Computed values

Compound & Space group & Functional & Quadrupole coupling size (In) [MHz] & Highest NQR line (In) [MHz] \\
\hline
Sr2Au4InSi3 & #115 & DFT (r2SCAN) & 180 & 30.0 \\